{"formula": "HgCd5Se3Te3", "sg": "Pm", "xc": "HSE06", "calculated min. direct gap [eV]": 0.757}
{"formula": "Gd2S3-type yttria", "case": "under uniaxial strain of -2% in the [010] direction", "experimental value": "unstrained Y2O3 (Ia-3): band gap = 5.5 eV", "xc": "r²SCAN", "calculated min. direct gap [eV]": 3.280}